Computed values

We ran optB88-vdW on orthorhombic Nb (Fddd) (external pressure of 9 GPa) (remark: without LO-TO splitting) and found that its highest zone-center phonon is 245 cm⁻¹.